monoclinic Ag₂MgCl₆ (space group P2₁/c); r²SCAN+rVV10; electron mass (at 18° from [10−1]) 1.8 m_e; electron mass (along b) 2.1 m_e; electron mass (at 20° from [101]) 24 m_e
tetragonal Rb₅Te₃ (space group I4/m); r²SCAN+rVV10; electron mass (along c) 0.11 m_e
orthorhombic LaMgON (space group Pmc2₁); r2SCAN; electron mass (along a) 0.24 m_e; electron mass (along c) 0.60 m_e; electron mass (along b) 0.63 m_e
orthorhombic ErBiW₂O₉ (space group Pnma); r2SCAN; electron mass (along c) 0.71 m_e; electron mass (along b) 2.5 m_e; electron mass (along a) 29 m_e
trigonal Rb₃V(PO₄)₂ (space group P-3m1); r²SCAN+U; electron mass (in the ab plane) 3.4 m_e
C12H15NO (space group P21); r²SCAN+rVV10; electron mass (along b) 7.5 m_e
tetragonal NaLi₃GeO₄ (space group I4₁/a); r2SCAN; electron mass (in the ab plane) 0.51 m_e; electron mass (along c) 0.53 m_e
NaPmTe2 (space group R-3m); r²SCAN+rVV10; electron mass (in the ab plane) 0.39 m_e; electron mass (along c) 0.57 m_e
Cs2TlZn2F7 (space group I4/mmm); r2SCAN; electron mass (in the ab plane) 0.59 m_e; electron mass (along c) 0.60 m_e
C14H17IO3 (space group P-1); r²SCAN+rVV10; electron mass (at 15° from [110]) 7.6 m_e; electron mass (at 23° from [1−10]) 12 m_e; electron mass (at 12° from the normal to the ab plane) 24 m_e
monoclinic Rb₃Pm₂ScTe₆ (space group C2/m); r²SCAN+rVV10; electron mass (at 2° from the normal to the ab plane) 0.88 m_e; electron mass (across that direction) 0.50 m_e
hexagonal CsVI₃ (space group P6₃/mmc); r²SCAN+U+rVV10; electron mass (in the ab plane) 3.6 m_e; electron mass (along c) 3.3 m_e